reaction Al(iPr-amd)Cl* → AlCl* + iPr-amd* on Al-terminated NiAl(100), iPr-amd: N,N'-diisopropylacetamidinate | optB88-vdW//rev-vdW-DF2 (remark: the same calculation in rev-vdW-DF2 missed its lab check; DFT didn't follow the whole path) | activation barrier from the adsorbed reactant 1.05 eV
rutile TiO2 (P42/mnm), Re on Ti's site, net spin 0 μB at charge +3 and 1 μB at charge +2 | DD-r2SCAN + one-dimensional multiphonon theory with HSE06 coupling (remark: depends on the cell's size; from an extrapolated curve; other routes probably dominate; such values missed their lab check badly, and real capture can be far faster) | direct multiphonon capture cross-section at 300 K (electron capture at charge +3) 1e-16 cm²
Mo(110)-(2×1) with 0.5 ML of O in threefold hollow sites, C atom (bonded to H and 2 C; one of 3 alike) of intact adsorbed pyridine, adsorbate coverage of 0.89 per nm² | r2SCAN ΔSCF on r2SCAN+rVV10 geometries (remark: not checked against measurements) | core-level C 1s binding-energy shift (relative to C bonded to H and 2 C in gaseous pyridine, a mean over 3 such atoms, after adding the adsorbate-free surface's work function) -1.02 eV | initial-state part of the C 1s shift (relative to C bonded to H and 2 C in gaseous pyridine, a mean over 3 such atoms, after adding the adsorbate-free surface's work function) 1.63 eV | final-state (screening) part of the C 1s shift (relative to C bonded to H and 2 C in gaseous pyridine, a mean over 3 such atoms, after adding the adsorbate-free surface's work function) -2.65 eV
Co2Si (Pnma), randomly placed Co atoms on Si sites, 12.0 per 100 lattice sites, or 36% of the Si sites, begun with parallel moments | r2SCAN on PBEsol geometries (remark: any ferromagnetism of this host is weak, and may not be real; this functional tends to overestimate metals' moments) | density of states at the Fermi level 0.60 states/(eV atom)
decomposition of surface-bound CO₂ to surface-bound CO and O on Si-terminated Mo₃Si(110) bearing a CO precoverage of 3.0 per nm², surface cell area 1.35 nm² | rev-vdW-DF2 (remark: not checked against measurements) | reaction energy (each species adsorbed separately) -1.08 eV
V_C near the interface of SiO₂ on polar 4H-SiC surfaces (interface model 3), 0.7 Å from interface 2 toward the 4H-SiC bulk, C face (000-1) of 4H-SiC in contact with SiO₂, Si-coordinated site, CN = 4 | HISS (remark: one site in one model; a metastable level in HSE06; the defect moves or rebonds away from this site; not converged with the cell's size; the same calculation in HSE06 missed its lab check) | transition level above valence band of 4H-SiC (+2/+1) 3.17 eV
α-quartz GeO2 (P3121), N on O's site, net spin 1 μB at charge 0 and 0 μB at charge -1 | DD-r2SCAN (remark: such values missed their lab check) | emission width at 0 K (electron capture at charge 0) 0.56 eV | emission width at 0 K (hole capture at charge -1) 0.56 eV
Mo–O bond cleavage in MoO₂(OH)-OMoO₂OH (a cluster model of MoO₃) by Cl⁻ in aqueous solution, 3 additional explicit waters, etchant concentration 1 mol/L, via initial coordination of the entering group to the metal | PBE0-D3(BJ)/SMD//B3LYP-D4 (remark: this method missed its lab check; includes the metal's uptake of water; the metal may hold too few waters; forms with a further bridge, which can be much lower, were left out) | Gibbs energy of the reactant complex relative to the separated reactants (25 °C) -12.7 kJ/mol | Gibbs energy of the first transition state relative to the separated reactants (Mo-Cl forms, 25 °C) 12.2 kJ/mol | Gibbs energy of the intermediate relative to the separated reactants (with the bond whole and a new group other than water on the metal, 25 °C) -18.9 kJ/mol | Gibbs energy of the product complex relative to the separated reactants (25 °C) 3.8 kJ/mol
hydroxyl-terminated monoclinic HfO₂(-111) with 2.3 terminal and 2.3 bridged OH per nm², band of the Hf-O stretch of O bonded to Hf and Mo (mixed with the antisymmetric Hf-O stretch of O bonded to three Hf and Mo; the higher in wavenumber of 2 such; 2 modes per cell) at the reacting site after the step O-H* + O-MoO2Cl* → (O)2MoO2* + HCl (earlier: MoO2Cl2 binds at O-H and loses Cl as HCl), cell area 1.3 nm² | r2SCAN+rVV10 (remark: other bonds also changed, which the equation doesn't show; the product may have lower forms; less sure, as it couples to atoms that were held) | share of the named motion in the band 54 %
an extra Ti atom in amorphous Si3N4, Fermi level at mid-gap | DD-PBE0 on r2SCAN geometries (remark: not checked against measurements; a learned potential made the glass; no lower charge was tried; the guest binds to a flaw of the glass in some cells) | most stable charge state 1 e
amorphous-phase ZrF₄, reaction Zr(OCH3)* + F* + Si(CH3)3(OCH3)(g) → Zr(OCH3)2* + SiF(CH3)3(g) at a top Zr atom (originally bonded to 6 F), 1.39 nm² surface cell | RPBE//r2SCAN+rVV10 (remark: not checked against measurements; one site of one small amorphous model) | reaction energy of the ligand's uptake -0.11 eV
luzonite-type Ga₀.₇₅Al₀.₂₅As, Pd interstitial defect, atomically ordered alloy | HSE06 (remark: a lower state may be missing; a charge may not be stable; this method missed its lab check) | highest stable charge 1 e | lowest stable charge 0.00 e